Calculated properties

formula, space group, case, functional, remark, average electron effective mass [m0]
VFeSb, F-43m, on the lattice of NbFeSb, LDA (VWN), doubtful: the gap is so narrow that the bands may be inverted, 0.55